{"compound": "α-cristobalite SiO2(101) with single silanols (one OH per surface Si) at 4.9 per nm²", "system": "reaction O-SiHCl2* + OH → O-SiHCl(OH)* + Cl (ligand's substitution by a radical; following O-H* + SiHCl3 → O-SiHCl2* + HCl; the grafted Si is bonded to one O of the surface), 1.63 nm² cell", "method": "ωB97M-V//r2SCAN+rVV10 with a CCSD(T) cluster correction", "remark": "not checked against measurements", "reaction energy (from the separated reactants to the separated products) [eV]": -1.25, "reaction energy (from the separated reactants to the adsorbed products, before desorption) [eV]": -1.06, "desorption energy of the gaseous product [eV]": -0.20}